First-principles data

Calculations on C2Si2SnTi [P3m1, #156] with rev-vdW-DF2 yield a cell volume per atom of 14.4 Å³ per atom.